Compound & Symmetry & Case & Functional & Remark & Result \\
\hline
SnPtTe$_4$ & C2/m & (100) surface, 5.5-Å-thick slab & DFT-PBEsol & - & average nearest-neighbor distance 2.750 Å; film thickness measured between the outermost atomic centers 3.171 Å; shortest interatomic contact 2.704 Å \\
NaBi & - & slab model of the (110) surface, parent-cubic {100} orientation, thickness of about 12 Å, with replacement of the outermost sodium by silver & DFT-PBEsol & - & average nearest-neighbor distance 3.117 Å; vertical distance between the top and bottom atoms 9.748 Å; substituent–host NN distance in the slab 2.929 Å \\
LiAgF$_2$ & P6$_3$/mmc & (11$\bar{2}$0) surface, 4.4-Å-thick slab & DFT-PBEsol & - & average nearest-neighbor distance 1.979 Å; film thickness measured between the outermost atomic centers 2.974 Å; shortest interatomic contact 1.865 Å \\
MgCdZn$_2$O$_4$ & Amm2 & (010) surface, 7.8-Å-thick slab & DFT-PBEsol & - & average nearest-neighbor distance 1.908 Å; film thickness measured between the outermost atomic centers 6.932 Å; shortest interatomic contact 1.866 Å \\
NiAl & - & slab model of the (110) surface, ~12 Å thick, outermost Al replaced by Pt & DFT-PBEsol & - & average nearest-neighbor distance 2.430 Å; vertical distance between the top and bottom atoms 10.26 Å; substituent–host NN distance in the slab 2.482 Å \\
NbAlN$_2$ & P$\bar{3}$m1 & (11$\bar{2}$0) surface, 5.8-Å-thick slab & DFT (LDA) & - & average nearest-neighbor distance 1.953 Å; film thickness measured between the outermost atomic centers 4.610 Å; shortest interatomic contact 1.882 Å \\
Co$_2$AgCu & P4mm & (110) surface, 7.6-Å-thick slab & DFT-PBE & - & average nearest-neighbor distance 2.449 Å; film thickness measured between the outermost atomic centers 6.199 Å; shortest interatomic contact 2.281 Å \\
PdPt$_5$Ge$_3$ & Amm2 & (010) surface, 11.6-Å-thick slab & DFT-PBEsol & - & average nearest-neighbor distance 2.476 Å; film thickness measured between the outermost atomic centers 9.837 Å; shortest interatomic contact 2.381 Å \\
stishovite (SiO$_2$) & P4$_2$/mnm & (110) surface, 9.0-Å-thick slab & DFT-PBE & - & average nearest-neighbor distance 1.754 Å; film thickness measured between the outermost atomic centers 8.351 Å; shortest interatomic contact 1.692 Å \\
SrPbCl4 & - & (11-20) film, about 8 Å thick ({110} on the underlying cubic axes), with Ca for the outermost Pb & DFT-PBE & - & average nearest-neighbor distance 2.899 Å; vertical distance between the top and bottom atoms 4.993 Å; substituent–host NN distance in the slab 2.748 Å \\
FeAs$_2$ & Pnnm & (010) surface, 18.0-Å-thick slab & DFT-PBE & doubtful & average nearest-neighbor distance 2.343 Å; film thickness measured between the outermost atomic centers 16.79 Å; shortest interatomic contact 2.250 Å \\
MgCdSSe & P3m1 & (11$\bar{2}$0) surface, 6.3-Å-thick slab & DFT-PBE & - & average nearest-neighbor distance 2.487 Å; film thickness measured between the outermost atomic centers 4.756 Å; shortest interatomic contact 2.390 Å \\
Fe$_2$PtNi & Pmmm & (110) surface, 4.2-Å-thick slab & DFT-PBEsol & - & average nearest-neighbor distance 2.433 Å; film thickness measured between the outermost atomic centers 2.156 Å; shortest interatomic contact 2.393 Å \\
fluorite-type CoSi$_2$ & - & (111) surface, 15.5-Å-thick slab & DFT-PBE & - & average nearest-neighbor distance 2.307 Å; film thickness measured between the outermost atomic centers 13.70 Å; shortest interatomic contact 2.286 Å \\
ScY$_2$AlO$_6$ & P$\bar{6}$m2 & (11$\bar{2}$0) surface, 7.1-Å-thick slab & DFT-r2SCAN & - & average nearest-neighbor distance 1.964 Å; film thickness measured between the outermost atomic centers 5.427 Å; shortest interatomic contact 1.761 Å \\
antifluorite Na$_2$Te & - & (111) surface, 8.2-Å-thick slab & DFT (LDA) & - & average nearest-neighbor distance 3.046 Å; film thickness measured between the outermost atomic centers 5.895 Å; shortest interatomic contact 3.026 Å \\